{"formula": "4H-SiC", "case": "H interstitial (H_i), 4H polytype, charge +1, Cs symmetry, local vibrational mode: the 2nd highest of 3, a bend or wag of H across its bond to C", "xc": "RPBE at r²SCAN's lattice", "remark": "may lie within the host's longitudinal optical band", "ω_harm [1/cm]": 974}
{"formula": "zero-bias MIM junction of FE Hf0.5Zr0.5O2(001) (Pca2_1) with Al(111) on both sides", "case": "8 cation planes thick, ordered alloy, fcc Al strained to fit the film, abrupt single-domain model, polarization counted from cubic fluorite, at the interface that the polarization points away from", "xc": "r²SCAN+rVV10", "remark": "not checked against measurements; the electrode is strained by up to 6.9%", "interfacial O–Al contact density (O in the film, Al in the electrode) [per nm²]": 7.6, "length of the shortest contact between oxygen in the film and aluminum in the electrode [Å]": 1.78, "average O–Al contact length (O in the film, Al in the electrode) [Å]": 1.78, "interfacial Zr–Al contact density (Zr in the film, Al in the electrode) [per nm²]": 11.4, "length of the shortest contact between zirconium in the film and aluminum in the electrode [Å]": 3.44, "average Zr–Al contact length (Zr in the film, Al in the electrode) [Å]": 3.46}
{"formula": "organosilicate glass (SiCOH) with two methyl groups to three Si (modelled as Si27C18O45H54)", "case": "reaction Si-O + HCl → Si-Cl + H-O of one molecule with one Si-O bond, mean over 3 typical bonds", "xc": "PBE0-D3(BJ) on r²SCAN+rVV10 geometries", "remark": "the same calculation in r2SCAN+rVV10 missed its lab check on reaction energies; the glass is a bond-switching model", "ΔEr with respect to the isolated gas molecule and the empty glass host (exothermic if < 0) [eV]": 0.44}
{"formula": "elementary step SiCl3OH* → SiCl3* + OH* on the Ru/Si-terminated (110) surface of RuSi in the CsCl structure type", "xc": "optB88-vdW//rev-vdW-DF2", "remark": "the same calculation in rev-vdW-DF2 missed its lab check; DFT didn't follow the whole path", "activation barrier relative to the adsorbed reactant [eV]": 0.78, "apparent activation barrier, referenced to the gas-phase reactant [eV]": 0.17}
{"formula": "the gas-phase ion-pair formation e⁻ + SiF3Br → SiF3⁺ + Br⁻ + e⁻", "xc": "CCSD(T)//ωB97X-D3(BJ)", "remark": "not checked against measurements", "minimum energy thermochemically required for the reaction at 0 K [eV]": 10.06}
{"formula": "amorphous InGaZnO4 (cooled at 3 K/ps)", "case": "In atom (neighbours O at 2.05, 2.09, 2.13 and 2.26 Å; nearest metal Ga at 3.19 Å; 2.76 Å from the defect) at an O vacancy (charge +2; the missing O was bonded to 1 In and 2 Ga; nearest metals Ga at 2.4 Å, Zn at 2.7 Å, Ga at 2.7 Å, In at 2.8 Å and Zn at 2.8 Å)", "xc": "HSE06 on r²SCAN geometries", "remark": "such values missed their lab check, which had only other elements; a learned potential made the glass; the sign means little, as η is near 1", "QCC C_Q for In-115 [MHz]": 293, "η (EFG)": 0.99}
{"formula": "MoSi2", "case": "(5 4 -3) face, C11b structure, unreconstructed, vicinal to (110)", "xc": "RPBE on rescaled PBEsol geometries", "remark": "not checked against measurements", "E_surf [J m-2]": 2.14}
{"formula": "amorphous Al2O3 surface with an OH density of 7.2 nm⁻²", "case": "reaction O-H* + HfCp2Me2 → O-Hf(C5H5)Me2* + CpH (HfCp2Me2 = bis(cyclopentadienyl)dimethylhafnium), A = 1.11 nm² per cell", "xc": "HSE06-D3(BJ)//r²SCAN+rVV10", "remark": "r2SCAN+rVV10 missed its lab check on barriers; a lower path may exist; one patch of a glass that a learned potential made; the slab has a lower form", "transition-state energy referenced to the reactants at infinite separation [eV]": -0.27}
{"formula": "amorphous SiO2 surface with an OH density of 4.1 nm⁻²", "case": "reaction O-H* + MoCl5 → O-MoCl4* + HCl at a full inhibitor layer of trimethoxy(phenyl)silane (bound by SiPh(OMe)3 + H* → SiC8H11O2* + CH4O; 2.1 per nm²), less one molecule per cell,, 1.45 nm² supercell, gas pressure 10 Pa", "xc": "transition-state theory on optB88-vdW//r²SCAN+rVV10", "remark": "not checked against measurements; one patch of a glass that a learned potential made; the reference layer relaxed to a lower form; the slab has a lower form; with estimated vibrations", "log10 of the net turnover frequency in s⁻¹ at 250 °C, neglecting competing reactions": 1.0, "log10 of the net turnover frequency in s⁻¹ at 400 °C, neglecting competing reactions": 0.7, "log10 of the net turnover frequency in s⁻¹ at 550 °C, neglecting competing reactions": 0.5}
{"formula": "CH2NH2* dissociation to CHNH2* + H* at the (111) surface of rhodium", "xc": "RPBE//rev-vdW-DF2", "activation barrier relative to the adsorbed reactant [eV]": 0.61}
{"formula": "Si(111), with one H on each top Si atom", "case": "etch step (*Si)SiHCl2 + HCl(g) → *SiH + SiHCl3(g) (HCl breaking the last Si-Si back bond), 1.15 nm² cell", "xc": "transition-state theory on RPBE//r²SCAN+rVV10", "remark": "r2SCAN+rVV10 missed its lab check on barriers", "log10 of the reaction rate per free site in s⁻¹ from the gas phase at 1 Torr and 25 °C": -27.3, "log10 of the reaction rate per free site in s⁻¹ from the gas phase at 1 Torr and 250 °C": -14.5, "log10 of the reaction rate per free site in s⁻¹ from the gas phase at 1 Torr and 600 °C": -7.5}
{"formula": "CH2 on the Si/Ti-terminated C54 TiSi2(131) surface (a < b < c setting)", "xc": "r²SCAN+rVV10//rev-vdW-DF2", "remark": "the same calculation in rev-vdW-DF2 missed its lab check", "formation energy ΔEf with respect to gaseous CH4 and H2 [eV]": 0.39}